Calculated properties

| Crystal | Symmetry | System | Method | Remark | Result |
|---|---|---|---|---|---|
| Sc$_{5}$GeSe$_{5}$(100) surface | C2/m | thickness t = 5.7 Å | HSE03 | doubtful: it includes the strain energy of another functional's geometry | surface energy 1.4 J/m2 |
| HfCu$_{4}$Zn$_{4}$(100) surface | I4/mmm | thickness t = 16.8 Å | r2SCAN+rVV10+SOC | - | density of states within about 0.2 eV of the Fermi level 0.341 states/eV per atom |
| Co$_{3}$PdNi$_{2}$(110) surface | P4/mmm | thickness t = 7.1 Å | GGA-PBEsol | - | density of states within about 0.2 eV of the Fermi level 1.379 states/eV per atom; spin polarisation near the Fermi level -78.85 %; largest spin moment on one atom 1.978 μB |
| CaScBi$_{2}$(11-20) surface | R-3m | thickness t = 12.7 Å | GGA-PBEsol | - | density of states within about 0.2 eV of the Fermi level 0.448 states/eV per atom |
| D022 NbAl$_{3}$ | - | - | rMS-RPBEl | - | density of states within about 0.4 eV of the Fermi level 0.170 states/eV per atom |
| CaLaS$_{2}$ | P4/mmm | - | SCAN+rVV10 | - | density of states within about 0.2 eV of the Fermi level 0.300 states/eV per atom; mean Fermi velocity 7.663 10⁵ m/s |
| YZr$_{4}$Ru$_{5}$(101) surface | P4/mmm | thickness t = 9.6 Å | r2SCAN+rVV10 | - | density of states within about 0.2 eV of the Fermi level 0.402 states/eV per atom |
| VIr3 | Pm-3m | Pd substituting for V, 1 in 8 | r²SCAN | - | lattice constant a 3.815 Å; mean distance from the doped site to its 12 nearest neighbours 2.736 Å; change in volume per atom 0.469 % |
| NiS$_{2}$ | - | (100) film, thickness ~9 Å, O replacing the outermost S atoms | GGA-PBEsol | - | work function 5.4 eV |
| BaTiO$_{3}$(001) surface | C2/c | thickness t = 5.9 Å | r2SCAN+D3(BJ)-ATM | - | ionization energy 5.7 eV |
| Cs$_{2}$MoOCl$_{5}$(100) surface | I4mm | thickness t = 7.2 Å | r²SCAN | - | largest spin moment on one atom 0.480 μB |
| BaSrPt | P3m1 | neutral Ba vacancy, 27-atom cell | GGA-PBEsol | - | density of states within about 0.4 eV of the Fermi level 0.517 states/eV per atom |
| L12 TiRh$_{3}$ | - | - | HSE | - | density of states within about 0.2 eV of the Fermi level 0.606 states/eV per atom; mean Fermi velocity 5.462 10⁵ m/s |
| CsClF$_{2}$(010) surface | Pnnm | thickness t = 7.6 Å | r²SCAN | - | ionization energy 7.3 eV |
| InNbO$_{4}$ | C2 | - | GGA-PBEsol | doubtful | hole mass (harmonic mean over directions) 3.054 m_e |
| SnC | C2/m | - | PET-OMAD-S (machine-learned potential) | - | energy of formation 0.7 eV/atom |